LaSbP2 [Cm], Ba substituting for La, 1 in 9
functional: DFT-HSE06
calculated gap between the highest occupied and lowest unoccupied levels: 0.000 eV

Na2MnGeO4 [No. 7], neutral Mn vacancy defect, periodic cell with 32 atoms
functional: DFT-HSE06
calculated gap between the highest occupied and lowest unoccupied levels: 2.094 eV
total spin moment m_s of the cell: 13 μB
maximum site-projected spin moment: 4.239 μB

PdAgO2 [No. 10], neutral Pd vacancy defect (4-fold site), periodic cell with 24 atoms
functional: DFT-PBEsol
calculated gap between the highest occupied and lowest unoccupied levels: 0.000 eV

TiS2 [I41/amd], Te substituting for Ti, 1 in 8
functional: DFT-r2SCAN
calculated gap between the highest occupied and lowest unoccupied levels: 0.085 eV

CaGa4O7 [C2/c], Ge substituting for O (site 1 of 4), 1 in 14
functional: LC-ωPBE
calculated gap between the highest occupied and lowest unoccupied levels: 7.083 eV

Cu2CdGeS2Te2 [No. 42], neutral Cd on the Cu site, periodic cell with 32 atoms
functional: DFT-PBEsol
calculated gap between the highest occupied and lowest unoccupied levels: 0.000 eV

zinc-blende HgSe [F-43m], W substituting for Hg, 1 in 16
functional: DFT-HSE06
remark: doubtful: the moment doesn't fit the electron count, so bands are partly filled on this k-mesh
calculated gap between the highest occupied and lowest unoccupied levels: 0.000 eV
total spin moment m_s of the cell: 1.75 μB
maximum site-projected spin moment: 1.292 μB

LiBa4Ta3O12 [No. 229], neutral Li on the Ta site, periodic cell with 40 atoms
functional: HLE16
calculated gap between the highest occupied and lowest unoccupied levels: 0.000 eV

Zr2TiPdNi3As4 [No. 1], neutral As vacancy defect (9-fold site), periodic cell with 33 atoms
functional: DFT-HSE06
calculated gap between the highest occupied and lowest unoccupied levels: 0.000 eV

LaTlI, La-site Sr in a sheet, site fraction 1/8
functional: HISS
calculated gap between the highest occupied and lowest unoccupied levels: 0.000 eV

ScIn2AlO6 [No. 12], Sc-site Mn, site fraction 1/4
functional: DFT-PBEsol
calculated gap between the highest occupied and lowest unoccupied levels: 0.194 eV

Nb2Mn3Ir [No. 194], neutral Mn on the Nb site, periodic cell with 36 atoms
functional: DFT-PBEsol
remark: doubtful: the moment doesn't fit the electron count, so bands are partly filled on this k-mesh
calculated gap between the highest occupied and lowest unoccupied levels: 0.000 eV

HgSnS [No. 2], neutral S vacancy defect, periodic cell with 36 atoms
functional: BLYP
calculated gap between the highest occupied and lowest unoccupied levels: 0.000 eV

LuScHfO5 [No. 36], Hf-site vanadium, site fraction 1/4
functional: DFT-PBEsol
calculated gap between the highest occupied and lowest unoccupied levels: 0.297 eV

Pb8S3Se4Te [No. 123], Se-site Br (site 2 of 2), site fraction 1/8
functional: MS1
calculated gap between the highest occupied and lowest unoccupied levels: 0.000 eV

TaFe2Al [P4/mmm], Zn substituting for Al, 1 in 8
functional: DFT-HSE06
calculated gap between the highest occupied and lowest unoccupied levels: 0.000 eV

Pb4Sn3S7 [No. 5], Pb-site Ga (site 3 of 4), site fraction 1/8
functional: DFT-HSE06
calculated gap between the highest occupied and lowest unoccupied levels: 0.000 eV

Hf3Sn2S2Se8 [No. 164], Sn-site Pb, site fraction 1/6
functional: rVV10
calculated gap between the highest occupied and lowest unoccupied levels: 0.030 eV

ZrSeTe, two-dimensional structure
functional: MS-PBEl
calculated gap between the highest occupied and lowest unoccupied levels: 0.114 eV

CaSb [No. 160]
functional: DFT-HSE06
calculated gap between the highest occupied and lowest unoccupied levels: 0.114 eV

Nb4AsP3 [No. 7]
functional: HSEsol+SOC
remark: doubtful
calculated gap between the highest occupied and lowest unoccupied levels: 0.284 eV

Mg3MoO6 [R3], Au substituting for Mg (site 2 of 3), 16.7% Au
functional: DFT-HSE06
calculated gap between the highest occupied and lowest unoccupied levels: 1.386 eV
total spin moment m_s of the cell: 1 μB
maximum site-projected spin moment: 0.473 μB

α-PbO2-type tin(IV) oxide [No. 60], Sn-site Li, site fraction 1/16
functional: r²SCAN+rVV10
calculated gap between the highest occupied and lowest unoccupied levels: 0.556 eV

MnTeMoO6, neutral Mn vacancy defect in a sheet, periodic cell with 36 atoms
functional: DFT-r2SCAN
calculated gap between the highest occupied and lowest unoccupied levels: 0.401 eV

Mg3Pb3P2TeO14 [No. 150], O-site N (site 3 of 3), site fraction 1/28
functional: r²SCAN+rVV10
calculated gap between the highest occupied and lowest unoccupied levels: 1.349 eV

KVS2O8 [R-3]
functional: LC-ωPBE
calculated gap between the highest occupied and lowest unoccupied levels: 9.333 eV
maximum site-projected spin moment: 1.680 μB

Ga3Al5As4Sb4 [R3m]
functional: N12
calculated gap between the highest occupied and lowest unoccupied levels: 0.000 eV

ZrGeSiN4 [No. 24], Ge-site Bi, site fraction 1/4
functional: DFT-HSE06
calculated gap between the highest occupied and lowest unoccupied levels: 0.000 eV

In7AlP4As4 [No. 35], neutral In on the As site (next to 1 Al and 3 In), periodic cell with 32 atoms
functional: TPSS
calculated gap between the highest occupied and lowest unoccupied levels: 0.000 eV

Ge2As2Te5 [No. 164], Ge-site Sb, dopant: Sb, 25%
functional: rVV10
calculated gap between the highest occupied and lowest unoccupied levels: 0.000 eV

YScAlN3 [No. 156], neutral Sc vacancy defect (site 1 of 2), periodic cell with 48 atoms
functional: DFT-HSE06
remark: doubtful: the k-mesh, or the interpolation on it, may be too coarse
calculated gap between the highest occupied and lowest unoccupied levels: 0.173 eV

vanadia [No. 9], neutral O vacancy defect (site 5 of 5), periodic cell with 28 atoms
functional: DFT-HSE06
calculated gap between the highest occupied and lowest unoccupied levels: 1.826 eV
total spin moment m_s of the cell: 2 μB
maximum site-projected spin moment: 0.987 μB